First-principles data

Crystal  Space group  Method  ΔHf [eV/atom]  experiment
V2O5  Pnma  r2SCAN  -2.44  V2O5 (Pmmn): formation enthalpy -1556 kJ/mol (298 K)